Calculated properties

Task: estimate the rMS-RPBEl result for PtPd3Fe4 in I4/mmm (no spin) (remark: doubtful: it includes the strain energy of another functional's geometry).
Answer: energy relative to the ferromagnetically initialized state 1136 meV per Fe atom